transition-state theory on r²SCAN+rVV10 run on amorphous SiO₂ with 4.1×10¹⁴ OH/cm², reaction [C2H3O2]* + Mo(NMe2)4 → NMe2* + [C2H3O2]Mo(NMe2)3 (Mo(NMe2)4 = tetrakis(dimethylamido)molybdenum) at a full inhibitor layer of acetic acid (bound by AcOH + OH* → C2H3O2* + H2O; 3.4 per nm²), 1.45 nm² cell, gas at 10 Pa (remark: not checked against measurements; an unconfirmed saddle; one patch of a glass that a learned potential made; the slab has a lower form; with estimated vibrations) finished: base-10 logarithm of the per-site net rate in s⁻¹ at 150 °C, assuming no competing reactions = -4.7, base-10 logarithm of the per-site net rate in s⁻¹ at 250 °C, assuming no competing reactions = -4.7, base-10 logarithm of the per-site net rate in s⁻¹ at 350 °C, assuming no competing reactions = -4.7